Computed values

PBEsol run on AgIn4AlSe8 in P-42m finished: frequency of the lowest Γ-point optical mode (negative values denote imaginary frequencies) = 34.26 1/cm
r2SCAN run on Ti4W in R-3m finished: frequency of the lowest Γ-point optical mode (negative values denote imaginary frequencies) = 41.40 1/cm
PBEsol run on WV2SiC4 in P3m1 finished: frequency of the lowest Γ-point optical mode (negative values denote imaginary frequencies) = 81.71 1/cm
r2SCAN run on ordered MgGe0.5Si0.5P2 in I-4 finished: frequency of the lowest Γ-point optical mode (negative values denote imaginary frequencies) = 124.1 1/cm
PBEsol run on Nb3B4 in Immm, (100)-plane biaxial strain: -2.4%, cell clamped out of plane finished: frequency of the lowest Γ-point optical mode (negative values denote imaginary frequencies) = 210.0 1/cm
PBEsol run on NaBaAgSnSe4 in I-4 finished: frequency of the lowest Γ-point optical mode (negative values denote imaginary frequencies) = 31.43 1/cm
PBEsol run on ScCu4Al in F-43m finished: frequency of the lowest Γ-point optical mode (negative values denote imaginary frequencies) = 91.02 1/cm
LDA run on InHCl in I4/mmm, at 6 GPa finished: frequency of the lowest Γ-point optical mode (negative values denote imaginary frequencies) = 42.76 1/cm
r2SCAN run on ScInPbCl6 in P312 finished: frequency of the lowest Γ-point optical mode (negative values denote imaginary frequencies) = -29.67 1/cm
PBEsol run on ordered Mg0.75Cd0.25O in Pmmm, -0.75% axial strain in the [100] direction finished: frequency of the lowest Γ-point optical mode (negative values denote imaginary frequencies) = 120.5 1/cm, mean clamped-ion dielectric constant = 3.967, n∞ (orientational average) = 1.992
PET-MAD-S 1.6 (machine-learned potential) run on Au2AgZn in P4/mmm finished: frequency of the lowest Γ-point optical mode (negative values denote imaginary frequencies) = 56.05 1/cm
PBEsol run on InGa2Al3Sb6 in P3m1, P = 1 GPa finished: frequency of the lowest Γ-point optical mode (negative values denote imaginary frequencies) = 26.02 1/cm
SevenNet-0+D3(BJ) (machine-learned potential) run on In2GaAsSb2 in P3m1, (0001)-plane biaxial strain: +1.5%, cell clamped out of plane finished: frequency of the lowest Γ-point optical mode (negative values denote imaginary frequencies) = 21.43 1/cm
PBEsol run on K2SeCl4 in I4/mmm, at the lattice parameters of K2TeCl4 finished: frequency of the lowest Γ-point optical mode (negative values denote imaginary frequencies) = 51.98 1/cm
PET-OMat-S+D3(BJ) (machine-learned potential) run on AlSiS3 in P-31m finished: frequency of the lowest Γ-point optical mode (negative values denote imaginary frequencies) = 140.3 1/cm
PBEsol run on Mg2Zn3S3Te2 in R3m finished: frequency of the lowest Γ-point optical mode (negative values denote imaginary frequencies) = 27.47 1/cm, average κL at 300 K = 5.118 W/(m K), in-plane (⊥ c) lattice thermal conductivity at 300 K = 6.315 W/(m K), directionally averaged lattice thermal conductivity at 300 K without isotope scattering = 5.297 W/(m K)
optPBE-vdW run on TiZnGe in P-6m2 finished: frequency of the lowest Γ-point optical mode (negative values denote imaginary frequencies) = 47.75 1/cm
MACE-MPA-0 (machine-learned potential) run on ordered Ta0.5Nb0.5W0.5Mo0.5 in I4/mmm finished: frequency of the lowest Γ-point optical mode (negative values denote imaginary frequencies) = 119.7 1/cm
r2SCAN run on Zr3MnO in Pm-3m, -1% axial strain in the [110] direction finished: frequency of the lowest Γ-point optical mode (negative values denote imaginary frequencies) = 142.4 1/cm
PBEsol run on marcasite-type RuN2, P = 3 GPa finished: frequency of the lowest Γ-point optical mode (negative values denote imaginary frequencies) = 198.5 1/cm
r2SCAN run on Al3AsSb2 in P3m1, -2.4% (0001) biaxial strain finished: frequency of the lowest Γ-point optical mode (negative values denote imaginary frequencies) = 49.19 1/cm, average κL at 300 K = 39.53 W/(m K), in-plane (⊥ c) lattice thermal conductivity at 300 K = 41.58 W/(m K), directionally averaged lattice thermal conductivity at 300 K without isotope scattering = 40.36 W/(m K)
HSE06 run on NaAuZn2Sn in I4mm finished: frequency of the lowest Γ-point optical mode (negative values denote imaginary frequencies) = 68.55 1/cm
PBEsol run on SrZn2F6 in P-31m finished: frequency of the lowest Γ-point optical mode (negative values denote imaginary frequencies) = 93.72 1/cm, mean clamped-ion dielectric constant = 2.320, n∞ (orientational average) = 1.523, refractive index difference ne − no = -0.029
r2SCAN run on Co2Sn3 in P-3m1 finished: frequency of the lowest Γ-point optical mode (negative values denote imaginary frequencies) = 103.6 1/cm